With r2SCAN+rVV10, we obtain for (cyclopentadienyl)tris(dimethylamido)hafnium adsorbed on a full inhibitor layer of butylphosphonic acid (bound by BuPO3H2 → PC4H10O3* + ½ H2; 5.4 per nm²), less one molecule per cell, on bare W(110) (1.48 nm² cell) (remark: the reference layer relaxed to a lower form) a minimum interatomic distance between Hf of the adsorbed molecule and H of the inhibitor layer of 3.30 Å, a Hf height of the precursor above the pristine layer's top heavy atom of 3.2 Å and a net molecular charge in the adsorbed state (Bader partitioning) of 0.01 e.